First-principles data

| Formula | Symmetry | Case | Functional | Result |
|---|---|---|---|---|
| SiGeO4 | Cmmm | (100) surface, 9.2 Å film | PBE | mean nearest-neighbour distance 1.784 Å; film thickness (nucleus to nucleus) 8.651 Å; minimum atomic pair distance r_min 1.707 Å |
| (11-20) Cd2SeTe surface | P3m1 | film 9.1 angstroms in thickness | PBE | mean nearest-neighbour distance 2.685 Å; film thickness (nucleus to nucleus) 7.564 Å; minimum atomic pair distance r_min 2.610 Å |
| TaMoSe4 | C2/m | nanosheet, 1L | PBE+D3(BJ) | mean nearest-neighbour distance 2.559 Å; thickness excluding van der Waals radii 3.364 Å; unit cell dimension a 3.365 Å; b 5.834 Å |
| (010) Ni2PAs surface | C2/m | film 5.2 angstroms in thickness | PBEsol | mean nearest-neighbour distance 2.224 Å; film thickness (nucleus to nucleus) 3.569 Å; minimum atomic pair distance r_min 2.142 Å |
| (111) VPt3 surface | Pm-3m | film 9.1 angstroms in thickness | PBE | mean nearest-neighbour distance 2.632 Å; film thickness (nucleus to nucleus) 6.809 Å; minimum atomic pair distance r_min 2.590 Å |
| (100) RuIr2Si6 surface | I4/mmm | film 7.9 angstroms in thickness | PBEsol | mean nearest-neighbour distance 2.398 Å; film thickness (nucleus to nucleus) 6.300 Å; minimum atomic pair distance r_min 2.369 Å |
| HfZrSn4S12 | - | sheet | PBE | mean nearest-neighbour distance 2.574 Å; thickness excluding van der Waals radii 2.971 Å; unit cell dimension a 7.361 Å; b 9.816 Å; mean separation ⟨d⟩ between hafnium and its 6 closest neighbors 2.574 Å; mean separation ⟨d⟩ between zirconium and its 6 closest neighbors 2.590 Å |
| GaS | R-3m | nanosheet, 3 monolayers | PBE+D3(BJ) | mean nearest-neighbour distance 2.358 Å; thickness excluding van der Waals radii 20.07 Å; mean spacing of neighbouring layers 7.708 Å |